Calculations on Si at the Σ27 (115)[1-10] symmetric tilt grain boundary in fcc Cu (substituting for Cu, 3.01 solute atoms per nm²) with r²SCAN (remark: may depend on the cell's size) yield a nearest-neighbor Si-Cu distance (shortest) of 2.37 Å, a smallest distance between two Si atoms of 2.53 Å, a QTAIM (Bader) atomic charge of the Si solute of 0.12 e and an expansion normal to the boundary relative to the clean boundary of 0.02 Å.
Calculations on Ga-site Au at the 30° As-core Shockley partial in cubic gallium arsenide (GaAs) (space group F-43m) (Burgers vector 1/6⟨112⟩, line along ⟨110⟩, glide plane (111), core structure: glide set, with its core atoms paired along the line, one defect per 16.0 Å of line) with r²SCAN (remark: this method missed its lab check in Si) yield a segregation energy to the dislocation for charge state 0, sign chosen so that positive means attraction of 1.24 eV.
With DD-PBE0 on HSE06 geometries, we obtain for Ru_Al in α-alumina (charge +2, spin 3/2, about C3 symmetry, nucleus: Al with 6 O at 1.82 to 2.05 Å, 3.6 Å from the atom with the most spin, mean of 3 alike) (remark: the isotropic part lacks core polarization) an isotropic ²⁷Al HFCC of 0.92 MHz and a ²⁷Al dipolar hyperfine coupling b (A∥ = a_iso + 2b) of 0.64 MHz.
Calculations on Zn(C2H5)2* dissociation into Zn(C2H5)* and C2H5* on F-precovered Rh(111) (9.9 F/nm²) (slab area 1.01 × 10⁻¹⁴ cm² per cell) with rev-vdW-DF2 (remark: this method missed its lab check on clean surfaces' barriers; only an estimate, as no saddle converged; a reactant or product has no intact minimum) yield a TS energy vs. gas-phase reactant of -2.83 eV.
Calculations on the Ni adatom on Ni/Si-terminated δ-Ni2Si(101) (ideal bulk truncation, energetically most favorable termination) with r²SCAN (remark: not checked against measurements; a lower path may exist; may include the magnetism of the slab's underside; uses lower magnetic states in which it wasn't relaxed) yield an attempt frequency ν0 (Vineyard) across [010] of 12 THz and a ν_imag at the saddle point (magnitude), across [010] of 3.4 THz.
With r²SCAN, we obtain for Nd-doped orthorhombic Pbcn HfO2 with 6.25% of cation sites doped and charge-compensating O vacancies on 1.56% of O sites (in-plane cell vectors of the polar phase's (111) plane scaled by +2% biaxial strain, own orientation of lowest energy, one special quasi-random Hf30Nd2O63 cell) (remark: not checked against measurements) an energy relative to the polar o-phase (Pca2_1) film of 25.0 meV per formula unit.
Calculations on a vacant Al site near the interface of SiO2 on both polar faces of Al0.25Ga0.75N (3.9 Å into the Al0.25Ga0.75N from interface 2, the N face, (000-1), of Al0.25Ga0.75N against SiO2, at a site bonded to 4 N, Fermi level at the VBM of Al0.25Ga0.75N, against fcc Al) with HISS (remark: one site in one model; not converged with the cell's size; a hybrid's energy for a metal is a doubtful reference; not checked against measurements) yield a formation energy (q = -2) of 13.98 eV.
With HSE06 ΔSCF on r2SCAN+rVV10 geometries, we obtain for a C atom (in C2H5S; bonded to 2 H, C and S) of reacted EtSH (split into C2H5S (on C) and H (on C)) on bare diamond(100), with symmetric dimers (2×1) (coverage 0.99 per nm²) (remark: its lab check passed, but had no case like this; other products may be lower) a C 1s core ionization energy (relative to the vacuum level of the surface with no adsorbate, calibrated using one experimental peak) of 290.55 eV and a C 1s chemical shift referenced to the substrate's own C 1s line of -0.45 eV.
Calculations on a Zn atom (with a share of the trapped electrons; neighbours O at 1.92 and 2.05 Å; H at 1.81 Å; nearest metal In at 2.54 Å; 1.25 Å from the defect) at an O vacancy with one H 2.5 Å away (charge -1; as H on metal; the missing O was bonded to 1 In and 2 Zn; the metals nearest to the vacant site are Zn at 1.2 Å, In at 1.9 Å, Zn at 2.8 Å, Ga at 3.1 Å and Ga at 3.4 Å) in low-density amorphous InGaZnO4 (5.24 g/cm³) with HSE06 ΔSCF on r2SCAN geometries (remark: not checked against measurements; a learned potential made the glass; metals trap two of the electrons, and in HSE06 such forms are almost never as stable as charge +1; without the cell's charged background, about 0.2 eV higher per unit of positive charge) yield a Zn 2p core-level binding energy shift relative to the Zn average in the defect-free film of 0.22 eV.
Calculations on gaseous Co(CO)2(NO)(PMe3)⁻ (doublet, anion of: dicarbonyl(nitrosyl)(trimethylphosphine)cobalt) with ωB97X-D3(BJ) yield a shortest central atom–ligand distance d(Co–C) of 1.760 Å, a longest center-to-ligand Co–C distance of 1.770 Å, a Co-N internuclear distance of 1.823 Å, a Co-P internuclear distance of 2.138 Å, a C–Co–C valence angle of 106 degrees and a smallest C–Co–N bond angle of 115 degrees.
With ωB97M-V/C-PCM//B3LYP-D4, we obtain for rupture of the Si-O bond between SiF3 and OAl(OH)3 in the monoanionic Al silicate cluster by HF in water (with 3 extra explicit water molecules and 1 M etchant, via an associative route) (remark: this method missed its lab check; includes the metal's uptake of water; the metal may hold too few waters; forms with a further bridge, which can be much lower, were left out) a free energy of adduct intermediate IM3 with respect to the isolated reactants at 25 °C of -15.2 kJ mol⁻¹, a ΔG of adduct intermediate IM4 with respect to the separate reactants at 25 °C of -5.3 kJ mol⁻¹, a ΔG of TS5 (Si–O cleavage) vs. separated reactants at 25 °C of 17.3 kJ mol⁻¹ and a free energy of the product complex with respect to the isolated reactants at 25 °C of 1.6 kJ mol⁻¹.
With r²SCAN, we obtain for a nearest-neighbor Hf_La–V_La pair in hexagonal lanthanum oxide (charge state 0, at the O site coordinated by 4 La at 2.37–2.45 Å) a Bader charge on a single O atom at 1.5 Å from the defect centre of -0.77 e, a Bader charge on a single O atom at 2.1 Å from the defect centre of -1.37 e, a Bader charge on a single O atom at 2.5 Å from the defect centre of -1.38 e, a Bader charge on a single O atom at 3.0 Å from the defect centre of -0.77 e, a Bader charge on a single La atom at 3.0 Å from the defect centre, the lower of 2 distinct values there of 2.08 e and a La QTAIM charge (single atom, 3.0 Å from the defect centre, higher-valued of 2 site types there) of 2.14 e.
With HSE06, we obtain for Ir on Ti's site in tetragonal SrTiO3 (space group I4/mcm) (charge +2, spin 3/2, about C1 symmetry, nucleus: O with 1 Ir at 1.89 Å, 1 Ti at 2.13 Å and 2 Sr at 2.72 to 2.76 Å, 1.89 Å from the atom with the most spin) (remark: some of the distortion may be the host's own) an isotropic ¹⁷O hyperfine constant A_iso of -5.89 MHz, an axial component of the ¹⁷O hyperfine tensor, (A∥ − A_iso)/2 of 6.69 MHz, a ¹⁷O quadrupole coupling constant of -5.15 MHz, a η of 0.05, an atomic spin population (Voronoi partitioning) of 0.233 electrons and a s contribution to the site's PAW-sphere spin magnetisation of 0.004 electrons.
Calculations on the reaction CoH(PF3)4* → CoH(PF3)3* + PF3* on Co(0001) with harmonic transition-state theory on RPBE//rev-vdW-DF2 (remark: it probably has a faster way to split; the saddle is mainly another motion than the bond's breaking) yield a log10 of the site-normalized backward rate constant in s⁻¹ at unit coverages, 300 °C of -6.8 and a log10 γ at 300 °C, γ = reaction probability per gas-surface collision of -17.4.
Calculations on interstitial He in Mo3Al (space group Pm-3n) (another low site, He next to 3 Mo and 1 Al, 1.68 Å from the nearest ideal Al site) with RPBE on rescaled r2SCAN geometries (remark: not checked against measurements) yield an E − E_ref (no ZPE, ref. = most stable site in r2SCAN, with He adjacent to 3 Mo + 2 Al) of 0.19 eV.
Calculations on the gas-phase ligand exchange NbBr5 + SiCl4 → NbBr4Cl + SiBrCl3 with PW6B95-D3(BJ)//ωB97X-D3(BJ) (remark: not checked against measurements) yield an enthalpy of reaction at 298 K of 8.4 kJ mol⁻¹.
Calculations on a nearest-neighbor Mo_In–O_i pair in bixbyite indium oxide (charge +1, C1 symmetry, local vibrational mode: the 4th highest of 6, mostly of atoms other than the defect's O) with r²SCAN yield a fractional contribution to the kinetic energy of the mode from one oxygen atom located 2.31 Å from the defect oxygen of 0.29, a fractional contribution to the kinetic energy of the mode from one oxygen atom located 2.58 Å from the defect oxygen of 0.22, a fraction of the mode's kinetic energy localized on the defect's O atom of 0.08, a fractional contribution to the kinetic energy of the mode from one oxygen atom located 2.40 Å from the defect oxygen of 0.06, a kinetic energy distribution (KED) fraction for one oxygen atom in the vicinity of the defect of 0.05 and a fractional contribution to the kinetic energy of the mode from one oxygen atom located 2.50 Å from the defect oxygen of 0.03.
Calculations on In on Ti's site at the top of the slip by 1/3[-12-10] on (10-10) in Ti (space group P63/mmc) with r²SCAN (remark: this method probably overstates the magnetism) yield a nearest-neighbor distance of In on the site nearest the fault plane of 2.815 Å and a nearest-neighbor distance of In far from the fault of 2.906 Å.
Calculations on a Ga atom (bonded to 5 O; to 4 O without the defect; 3.66 Å from the defect) at an O vacancy holding two H (charge +2; as one H on metal and a hydroxyl; the missing O was bonded to 3 Ga; nearest metals Ga at 1.7 Å, Ga at 2.1 Å, Ga at 2.9 Å, Ga at 3.3 Å and Ga at 3.4 Å) in amorphous Ga2O3 with HSE06 on r2SCAN geometries (remark: such values missed their lab check; a learned potential made the glass) yield a gallium-71 quadrupolar coupling C_Q of -27.3 MHz.
Calculations on the etch step Cl(g) → Cl (on its neighbour Si), with none of the surface's bonds parted (the first reaction of Cl• near the Si-Si back bond of (*Si)2SiF2; once the site has reacted with 1 F2) on dimer-reconstructed Si(100)-(2×1) surface with each dimer atom capped by one F (periodic surface cell, 1.18 nm² in area) with rev-vdW-DF2//r2SCAN+rVV10 (remark: r2SCAN+rVV10 missed its lab check on barriers; a barrierless path may exist; a lower path may exist; another bond may react more easily; its electronic state is in doubt; semilocal DFT tends to lower or remove radicals' barriers; the etchant has already bound at the start; the path was followed in a higher electronic state; the saddle may be that of another motion) yield an ETS − EIS of 0.06 eV.
Calculations on the bimolecular gas-phase abstraction step O + Al(CH3)2Cl → Al(CH2)(CH3)Cl + OH with CCSD(T)//ωB97X-D3(BJ) yield an enthalpy of reaction at 298 K of -14.0 kJ mol⁻¹.
With r²SCAN, we obtain for an O atom (bonded to 1 Ga and 2 Zn; 3.37 Å from the defect) at an O vacancy (charge +2; the missing O was bonded to 1 In and 3 Zn; nearest metals Zn at 2.2 Å, In at 2.3 Å, Zn at 2.3 Å, Zn at 2.9 Å and Zn at 3.7 Å) in amorphous oxide with a metal composition of In:Ga:Zn = 5:1:6 (remark: such values missed their lab check; a learned potential made the glass; includes a lasting rearrangement of the glass) an oxygen-17 quadrupolar coupling C_Q of 5.02 MHz and a quadrupole asymmetry parameter η of 0.59.
Calculations on adsorbed ScI3 on Al3Sc(111) (mixed Al/Sc termination, I precoverage 5.2 nm⁻²) (slab area 1.16 × 10⁻¹⁴ cm² per cell) with r2SCAN+rVV10//rev-vdW-DF2 (remark: the same calculation in rev-vdW-DF2 missed its lab check on clean surfaces; an adsorbed state may be short-lived) yield an energy of adsorption (negative = exothermic) of -0.90 eV and an E_ads − E_ads(clean surface), positive if weaker of 2.81 eV.
Calculations on In_P near the Al2O3/In-terminated InP(001) interface (7.8 Å into the InP from interface 2, the lower cation-terminated (001) face of InP against Al2O3, at a site bonded to 4 In) with HSE06 (remark: one site in one model) yield a total spin magnetization in charge state 0 of 2 Bohr magnetons, a minimum bond length at the In atom (In–In bond), charge state 0 of 2.690 Å, a partial charge of the indium atom from intrinsic atomic orbitals, charge state 0 of -0.17 e and a largest Hirshfeld atomic magnetic moment, on In, in charge state 0 of 0.53 Bohr magnetons.